{"compound": "Ni13Fe2O16(241) surface", "space_group": "C2/m", "method": "DFT (r2SCAN)", "surface energy γ [J m⁻²]": 1.06}
{"compound": "Na2La2Cu(BO3)3", "space_group": "Ima2", "method": "DFT (r2SCAN)", "calculated density [g/cm³]": 4.40, "cohesion energy [eV/atom]": 6.12}
{"compound": "Cs2SnTeS4", "space_group": "I4/mcm", "method": "r²SCAN+rVV10", "modulus of elasticity in shear [GPa]": 12, "Young's modulus E [GPa]": 32}
{"compound": "NaNi34Zn23GaGe5(001) surface", "space_group": "Cmmm", "method": "RPBE", "DFT (RPBE) adsorption energy for O* [eV]": -0.36, "ΔE_CO* (RPBE) [eV]": -1.79, "RPBE adsorption energy of O relative to that of CO [eV]": 1.42}
{"compound": "NaCo4GeO10", "space_group": "C2/m", "method": "DFT (r2SCAN)", "magnetization M [Bohr magnetons per atom]": 0.06}
{"compound": "Co4Be3Ge(110) surface", "space_group": "Im-3m", "system": "slab: large", "method": "DFT (r2SCAN)", "ΔE_Cl* (r2SCAN) [eV]": -1.83, "*OH adsorption energy ΔE from r2SCAN [eV]": -1.38, "r2SCAN adsorption energy of Cl relative to that of OH [eV]": -0.44}
{"compound": "Zn2SiS4(101) surface", "space_group": "I-42m", "method": "RPBE", "DFT (RPBE) adsorption energy for H* [eV]": 1.55}
{"compound": "RaLa3Ga4", "space_group": "Pmmn", "method": "r²SCAN+rVV10", "remark": "the magnetic order is undecided", "magnetization M [Bohr magnetons per atom]": 0.10}